According to vdW-DF3-opt1, the (101) facet of Ti₄CoBi₂ in I4/mcm (10.9 Å film) (remark: doubtful: it includes the strain energy of another functional's geometry) has a γ_surf of 1.75 J/m2.
At the LDA level, the (101) facet of LaCr₂P₂ in I4/mmm (7.1 Å film) (remark: doubtful: it includes the strain energy of another functional's geometry) shows a γ_surf of 1.79 J/m2.
At the GGA-PBEsol level, the (110) surface of TaNiAl2 in P4/mmm (8.0 Å film) shows a γ_surf of 2.08 J/m2.
At the r²SCAN level, the (100) facet of Rb₂CdF₂Cl₂ in I4/mmm (11.4 Å film) shows a γ_surf of 0.31 J/m2.
According to SCAN+rVV10, the (010) facet of TlCuTiTe₃ in P2₁/m (7.8 Å film) (remark: doubtful: it includes the strain energy of another functional's geometry) has a γ_surf of 0.44 J/m2.
According to HISS+SOC, the (110) surface of Bi2OSF2 in Pmc21 (6.9 Å film) (remark: doubtful: it includes the strain energy of another functional's geometry) has a γ_surf of 0.26 J/m2.
According to HSE, the (100) surface of Nb6VPd in I4/mmm (6.9 Å film) (remark: doubtful: it includes the strain energy of another functional's geometry) has a γ_surf of 2.37 J/m2.
According to GGA-PBEsol, the (10-11) surface of Pd2AuSi4 in R-3m (10.0 Å film) has a γ_surf of 0.98 J/m2.